First-principles data

CuSnO2 (space group #99) by LDA => E_form -1.00 eV per atom
α-MgCl2 (space group R-3m), sheet, 1 layer by PBE+D3 => cleavage energy Ecl 0.18 J/m2
RuCoGeSi(100) surface (space group #4), film thickness 9.3 Å by PBE => work function φ 4.43 eV
Ta4NbMo3C6 (space group #6) by PBEsol => average distance d_avg from Nb to the 3 nearest atoms 2.199 angstrom, average distance d_avg from Mo to the 3 nearest atoms 2.103 angstrom